First-principles data

* perovskite SrTiO3 with 2 Gd for Sr and 1 Sr vacancy in 4 formula units, lowest arrangement found, stress-free, space group Pm, pseudocubic axes a ≤ b ≤ c: PBEsol on r2SCAN+rVV10 geometries (remark: not checked against measurements) mean Born effective charge Z*_aa of Gd 4.08 e, mean Born effective charge Z*_bb of Gd 4.05 e, mean Z*_cc(Gd) 3.68 e, mean Born effective charge Z*_aa of Sr 2.33 e, mean Born effective charge Z*_bb of Sr 2.58 e, mean Z*_cc(Sr) 2.63 e
* perovskite phase of GdScO3, (001) film at +2% biaxial strain, space group P21/m, pseudocubic axes a ≤ b: PBEsol on r2SCAN+rVV10 geometries (remark: not checked against measurements) mean Born effective charge Z*_aa of Gd 4.05 e, mean Born effective charge Z*_bb of Gd 3.48 e, mean Z*_cc(Gd) 4.04 e, mean Born effective charge Z*_aa of Sc 4.01 e, mean Born effective charge Z*_bb of Sc 3.92 e, mean Z*_cc(Sc) 4.17 e